Q: What does MACE-MPA-0 (machine-learned potential) give for rhombohedral Ti3Mo4 intermetallic [R3m, #160]?
A: The bulk modulus is 184 GPa.

Q: What does PET-OMAD-S (machine-learned potential) give for monoclinic cadmium mercury zinc selenide (Cd3HgZn2Se6) [Cm, #8]?
A: The bulk modulus is 54 GPa.

Q: What does DFT-PBEsol give for orthorhombic ordered Mg0.2Zn0.8Se0.2Te0.8 [Imm2, #44]?
A: The bulk modulus is 49 GPa.

Task: estimate the HSE12 result for cubic niobium osmium antimonide (NbOsSb) [F-43m, #216].
Answer: bulk modulus 215 GPa

Task: estimate the CHGNet 0.3.0+D3(BJ) (machine-learned potential) result for rhombohedral Ca2CdSO6 [R-3, #148].
Answer: bulk modulus 163 GPa

Task: estimate the GAM result for tetragonal cesium beryllium phosphide (CsBe4P3) [P4/mmm, #123].
Answer: bulk modulus 54 GPa

Q: What does SevenNet-0 (machine-learned potential) give for rhombohedral barium iridium arsenide (BaIrAs2) [R-3m, #166] (remark: doubtful: it relaxed to a cell whose proportions differ from the given one's by over 8%)?
A: The bulk modulus is 83 GPa.

Q: What does MACE-MPA-0 (machine-learned potential) give for monoclinic Mo3SiGe5 [C2, #5]?
A: The bulk modulus is 186 GPa.

Q: What does DFT-PBEsol give for trigonal HgAlSI [P3m1, #156] (remark: doubtful: it relaxed to a cell whose proportions differ from the given one's by over 8%)?
A: The bulk modulus is 19 GPa.

Q: What does DFT-PBEsol give for orthorhombic CuAg2SbTe4 [Cmmm, #65]?
A: The bulk modulus is 73 GPa.

Task: estimate the Stillinger-Weber (force field) result for orthorhombic ordered Cd0.25Zn0.25Hg0.5S0.25Te0.75 [Amm2, #38].
Answer: bulk modulus 48 GPa

Task: estimate the PET-MAD-S 1.6 (machine-learned potential) result for monoclinic GaAl3N3P [Cm, #8].
Answer: bulk modulus 156 GPa

Q: What does DFT-PBEsol give for monoclinic hafnium zirconium nitride (HfZr2N4) [Cm, #8]?
A: The bulk modulus is 199 GPa.

Q: What does SevenNet-0 (machine-learned potential) give for rhombohedral Ag3SF [R3, #146]?
A: The bulk modulus is 40 GPa.

Task: estimate the DFT-PBEsol result for Ba3La [Pmm2].
Answer: bulk modulus 12 GPa

Q: What does DFT-PBEsol give for rhombohedral ordered PtGeTe0.75S0.25 [R3, #146]?
A: The bulk modulus is 130 GPa.

Q: What does DFT-PBEsol give for rhombohedral ordered In0.25Al0.75P0.5Sb0.5 [R3m, #160]?
A: The bulk modulus is 62 GPa.

Q: What does DFT-PBEsol give for Sc2LaBiO6 [Cc]?
A: The bulk modulus is 115 GPa.

Task: estimate the PET-OMat-S (machine-learned potential) result for orthorhombic YNi3Al2 intermetallic [Cmmm, #65].
Answer: bulk modulus 122 GPa

Q: What does PET-OMAD-S (machine-learned potential) give for tetragonal CaLiSn intermetallic [I4/mmm, #139]?
A: The bulk modulus is 33 GPa.

Q: What does DFT (LDA) give for orthorhombic GaAl2SbAs2 [Imm2, #44]?
A: The bulk modulus is 69 GPa.

Q: What does PET-OMAD-S (machine-learned potential) give for cubic Ag3AuIn8 intermetallic [Pm-3m, #221]?
A: The bulk modulus is 59 GPa.

Q: What does DFT-HSE06 give for orthorhombic TiNbGaAl intermetallic [Pmmm, #47]?
A: The bulk modulus is 144 GPa.

Task: estimate the PBEsol+U result for rhombohedral barium nickel fluoride (BaNiF6) [R-3, #148].
Answer: bulk modulus 27 GPa

Q: What does SevenNet-0 (machine-learned potential) give for tetragonal Ba3CoN2O [P4/mmm, #123]?
A: The bulk modulus is 48 GPa.

Task: estimate the DFT-PBEsol result for trigonal ordered Ta0.5Nb0.5SiC2 [P3m1, #156].
Answer: bulk modulus 205 GPa

Task: estimate the DFT-PBEsol result for Y2BiSbO8 [Cmmm].
Answer: bulk modulus 155 GPa

Task: estimate the DFT-PBEsol result for hexagonal silver silicide (Ag5Si) [P-62m, #189].
Answer: bulk modulus 120 GPa

Q: What does PET-OMAD-S (machine-learned potential) give for orthorhombic ordered BaHf0.5Ti0.5RhSb2 [C222, #21]?
A: The bulk modulus is 61 GPa.

Q: What does SevenNet-0 (machine-learned potential) give for monoclinic magnesium titanium tantalum nitride (Mg2TiTaN4) [P2/m, #10]?
A: The bulk modulus is 180 GPa.

Task: estimate the PET-OMat-S (machine-learned potential) result for IrPSe [P213].
Answer: bulk modulus 174 GPa

Task: estimate the DFT-PBEsol result for LaTi2Ir2 [I4/mmm].
Answer: bulk modulus 147 GPa